At the GGA-PBEsol level, PtNiGeSi (P21/m) shows a formation energy of -0.6 eV atom⁻¹. At the rigid-ion Morse (force field) level, TiGeO<sub>4</sub> (100) (Imm2, #44) (3.7 Å thick film) shows a surface energy γ of 0.7 J m⁻². According to GGA-PBEsol, W on the Nb site in ordered Ta<sub>0.5</sub>Nb<sub>0.5</sub>Al<sub>3</sub> (Cmmm, #65) (biaxial ε<sub>∥</sub> = -0.75% on (010) ≡ {001}_tet, doping level 1/4) has a density of states within about 0.4 eV of the Fermi energy of 0.183 states/eV per atom. At the vdW-DF2 level, ordered In<sub>0.5</sub>Ga<sub>0.5</sub>N (010) (Cm, #8) (8.4 Å thick film) shows a conduction band minimum below the vacuum level of 4.9 eV. According to WC, Au<sub>5</sub>Ag (C2/m, #12) has a density of states within about 0.2 eV of the Fermi energy of 0.270 states/eV per atom. At the PET-MAD-S 1.6+D3(BJ) (machine-learned potential) level, InAl<sub>4</sub>GaN<sub>6</sub> (P1, #1) shows a volume per atom of 11 Å3/atom. At the PET-OMAD-S (machine-learned potential) level, the (010) surface of orthorhombic ZnSb (Pbca) (11.5 Å film) shows a surface energy γ of 0.4 J m⁻². According to HSEsol, ordered Hg<sub>0.5</sub>Zn<sub>0.5</sub>Te (R3m, #160) has a calculated E<sub>g</sub> (direct) of 0.697 eV. According to rVV10, Sb on the Mo site in ordered Mo<sub>0.5</sub>W<sub>0.5</sub>Te<sub>2</sub> (C2/m, #12) (substituted fraction x = 1/4) has an a of 29.99 angstrom, a unit-cell edge length b of 3.583 angstrom, a unit cell dimension c of 6.382 angstrom, a mean dopant–neighbour distance over the 6 closest atoms of 3.018 angstrom and a relative change in mean atomic volume of 4.833 %. At the GGA-PBEsol level, Mn on the Cd site (next to 3 S and 1 Te) in ordered CdS<sub>0.5</sub>Te<sub>0.5</sub> (P3m1, #156) (+3% biaxial strain in the (0001) plane (indexed on the ordered cell), 1 in 18) shows a substitution energy of 0.8 eV. According to GGA-PBEsol, the (010) surface of SiGe2N4 (P21/m) (7.6 Å film) has a ⟨d<sub>NN</sub>⟩ of 1.752 angstrom, a slab thickness between the outermost nuclei of 6.707 angstrom and a shortest interatomic distance of 1.629 angstrom. At the GGA-PBEsol level, Ba<sub>2</sub>ZrNbO<sub>6</sub> (P4/mmm, #123) shows an a of 4.129 angstrom and a unit cell dimension c of 8.278 angstrom. At the SevenNet-0 (machine-learned potential) level, Ni<sub>3</sub>Au<sub>2</sub> (R-3m, #166) shows a lowest optical phonon frequency at Γ (imaginary shown as negative) of 27.79 cm-1. According to LDA, Cd on the Zn site in CsCl-type MnZn (substituted fraction x = 1/16) (remark: doubtful: it includes the strain energy of another functional's geometry) has a substitution energy of 0.9 eV. According to GGA-PBEsol, TiTaMo<sub>2</sub> (010) (Imm2, #44) (8.9 Å thick film) has a calculated electronic band gap of 0.0 eV. At the r²SCAN level, HfSnS<sub>4</sub> (Imma, #74) shows a volume per atom of 23 Å3/atom.